Rb<sub>2</sub>NaMg<sub>2</sub>H<sub>7</sub> (space group I4/mmm)
functional: r2SCAN
calculated min. direct gap: 3.88 eV

C<sub>2</sub>H<sub>5</sub>IN<sub>6</sub>PbS (space group P2<sub>1</sub>/c)
functional: r2SCAN+rVV10
NN N–H separation: 1.02 angstrom
NN C–N separation: 1.32 angstrom
NN C–S separation: 1.71 angstrom
NN Pb–N separation: 2.45 angstrom
NN H–I separation: 2.68 angstrom